Simulation summary

- Co1 Ni1 Sb6 (space group C2/m), ε$_{biax}$ = +2% in the (001) plane, all other strains zero: PET-OMat-S (machine-learned potential) energy relative to the unstrained cell 10.55 meV/atom, mean in-plane stress, positive in tension 3.336 GPa
- Ti4V3N7 (space group C2/m), -1% uniaxial strain along [100]: GFN1-xTB (tight binding) energy relative to the unstrained cell 0.726 meV/atom, uniaxial stress, positive in tension -2.337 GPa
- V2NbTa2C5 (space group Immm), +2.4% uniaxial strain along [010]: MACE-MPA-0 (machine-learned potential) energy relative to the unstrained cell 10.39 meV/atom, uniaxial stress, positive in tension 12.80 GPa
- Fe1 Mn1 Ni2 (space group Pmmm), biaxially strained by +2.4% in the (001) plane: MEAM (force field) (remark: not the ground state) energy relative to the unstrained cell 12.02 meV/atom, mean in-plane stress, positive in tension 6.748 GPa
- Al4 Sr1 (space group I4/mmm), biaxially strained by -0.8% in the (100) plane: PET-MAD-S 1.6 (machine-learned potential) energy relative to the unstrained cell 1.064 meV/atom, mean in-plane stress, positive in tension -0.922 GPa
- Hf1 Na2 O4 Zn1 (space group C2/m), strained +3.6% in shear between [010] and [100]: r2SCAN energy relative to the unstrained cell 2.275 meV/atom, shear stress 1.757 GPa
- Li4 Mg2 Si1 Sn1 (space group Cmm2), +2% [001] uniaxial strain, lateral dimensions fixed: MACE-MPA-0 (machine-learned potential) energy relative to the unstrained cell 1.014 meV/atom, uniaxial stress, positive in tension 0.869 GPa
- Al1 B2 (space group P6/mmm), biaxially strained by -4.5% in the (0001) plane: MACE-MPA-0 (machine-learned potential) energy relative to the unstrained cell 65.54 meV/atom, mean in-plane stress, positive in tension -30.76 GPa
- Al1 Ga1 P2 (space group R3m), biaxially strained by +3.6% in the (0001) plane: PET-OMAD-S (machine-learned potential) energy relative to the unstrained cell 27.32 meV/atom, mean in-plane stress, positive in tension 5.688 GPa
- In1 N2 Sc1 (space group P3m1), biaxially strained by +1.5% in the (0001) plane: PET-OMat-S+D3(BJ) (machine-learned potential) energy relative to the unstrained cell 3.849 meV/atom, mean in-plane stress, positive in tension 2.608 GPa
- Cd1 Se3 Te4 Zn6 (space group R3m), ε$_{biax}$ = +3% in the (0001) plane, all other strains zero: PBEsol energy relative to the unstrained cell 16.10 meV/atom, mean in-plane stress, positive in tension 3.204 GPa
- Ca1 I1 N1 Na2 (space group P4/mmm), ε_[100] = +1.5%, uniaxial: PBE+D2 energy relative to the unstrained cell 0.833 meV/atom, uniaxial stress, positive in tension 0.858 GPa
- Zn4Te3S (space group Cm), +3% uniaxial strain along [010]: CHGNet 0.3.0 (machine-learned potential) energy relative to the unstrained cell 2.348 meV/atom, uniaxial stress, positive in tension 0.928 GPa
- Co4 Fe3 Pd4 Pt1 (space group Pmm2), ε$_{biax}$ = -2.25% in the (010) plane, all other strains zero: MACE-MPA-0 (machine-learned potential) energy relative to the unstrained cell 18.26 meV/atom, mean in-plane stress, positive in tension -10.19 GPa
- Cr1 O2 Pd1 (space group C2/m), +3% [010] uniaxial strain, lateral dimensions fixed: PET-OMat-S (machine-learned potential) (remark: doubtful: it relaxed to a cell whose proportions differ from the given one's by over 8%) energy relative to the unstrained cell 6.984 meV/atom, uniaxial stress, positive in tension 6.218 GPa
- Au1 Pd1 Sn8 (space group C222), ε$_{biax}$ = -2.25% in the (001) plane, all other strains zero: PET-MAD-S 1.6 (machine-learned potential) energy relative to the unstrained cell 10.26 meV/atom, mean in-plane stress, positive in tension -3.105 GPa
- Cd1 Mo1 O6 Te1, atomically thin sheet, biaxial in-plane strain ε = +0.5%: LDA energy relative to the unstrained cell 0.282 meV/atom, mean in-plane stress, positive in tension 0.853 N/m
- N2 O1 Ti2 Zr1 (space group I4mm), biaxially strained by +1.5% in the (100) plane: MACE-MPA-0 (machine-learned potential) energy relative to the unstrained cell 5.178 meV/atom, mean in-plane stress, positive in tension 5.133 GPa
- Al2 N4 Sc1 Y1 (space group Pmm2), biaxially strained by -1% in the (001) plane: SevenNet-l3i5 (machine-learned potential) energy relative to the unstrained cell 2.743 meV/atom, mean in-plane stress, positive in tension -4.066 GPa
- Ge1 Si5 Sn2 (space group R3m), biaxially strained by +1% in the (100) plane: PBE energy relative to the unstrained cell 2.196 meV/atom, mean in-plane stress, positive in tension 1.418 GPa
- C2 N4 O1 Y2 (space group C2/c), biaxially strained by +0.5% in the (001) plane: PBE energy relative to the unstrained cell 0.306 meV/atom, mean in-plane stress, positive in tension 0.994 GPa
- Hg3 S1 Te2 (space group P3m1), +1.5% [0001] uniaxial strain, lateral dimensions fixed: PBE+D3 energy relative to the unstrained cell 1.524 meV/atom, uniaxial stress, positive in tension 1.002 GPa
- 24R-SiC, biaxially strained by -3% in the (0001) plane: Tersoff (force field) energy relative to the unstrained cell 36.64 meV/atom, mean in-plane stress, positive in tension -19.89 GPa
- Cu4 Ni3 (space group C2/m), ε_[010] = +1%, uniaxial: MEAM (force field) energy relative to the unstrained cell 0.633 meV/atom, uniaxial stress, positive in tension 1.738 GPa
- Ge1 Se2 Sn1 (space group Pmn2$_{1}$), ε$_{biax}$ = +3.6% in the (010) plane, all other strains zero: LDA energy relative to the unstrained cell 18.19 meV/atom, mean in-plane stress, positive in tension 3.073 GPa
- Ga1 In1 O4 Zn1 (space group R3m), biaxially strained by -1% in the (0001) plane: PBEsol energy relative to the unstrained cell 2.088 meV/atom, mean in-plane stress, positive in tension -2.864 GPa
- GaIn2BP4 (space group Pm), +1.5% shear strain between [010] and [001]: PBE energy relative to the unstrained cell 0.461 meV/atom, shear stress 0.471 GPa
- Mo1 S4 Ti1 (space group P$\bar{6}$m2), biaxially strained by -3% in the (0001) plane: GFN1-xTB (tight binding) (remark: doubtful: it relaxed to a cell whose proportions differ from the given one's by over 8%) energy relative to the unstrained cell 18.66 meV/atom, mean in-plane stress, positive in tension -6.186 GPa
- SnSi3C4 (space group Amm2), +4.5% uniaxial strain along [001]: r2SCAN energy relative to the unstrained cell 20.75 meV/atom, uniaxial stress, positive in tension 13.11 GPa
- Ga1 In1 O3 (space group R$\bar{3}$), strained +2.25% in shear between [1$\bar{1}$00] and [11$\bar{2}$0]: PBE energy relative to the unstrained cell 1.399 meV/atom, shear stress 1.702 GPa
- In1 K2 Tl1 (space group F$\bar{4}$3m), ε_[110] = -2.4%, uniaxial: PET-MAD-S 1.6 (machine-learned potential) energy relative to the unstrained cell 1.267 meV/atom, uniaxial stress, positive in tension -0.538 GPa
- Nb1 Si4 Ti1 (space group Amm2), ε_[001] = +3%, uniaxial: PET-OMat-S (machine-learned potential) energy relative to the unstrained cell 6.546 meV/atom, uniaxial stress, positive in tension 4.583 GPa